Simulation summary

Si1 Ti1(010) surface [Cmmm], t$_{film}$ = 8.3 Å | LDA (VWN) (remark: doubtful: it includes the strain energy of another functional's geometry) | surface energy σ 1.51 J/m^2
Cu5 Ni1(010) surface [C2/m], t$_{film}$ = 15.1 Å | DFT (PBE) | vacuum work function 4.53 eV